We ran r2SCAN+DMFT at 600 K with a fixed double counting, paramagnetic on La2Co2Ge2C (C2/m) (double counting: fixed, kelvin: 600) and found that its DMFT bandgap E_g in the PM phase is 0.0 eV and its correlation-induced mass enhancement calculated with DMFT is 1.19. We ran r2SCAN+DMFT at 600 K with a fixed double counting, paramagnetic on FeAl5 (I4/mcm) (double counting: fixed, kelvin: 600) and found that its DMFT bandgap E_g in the PM phase is 0.0 eV.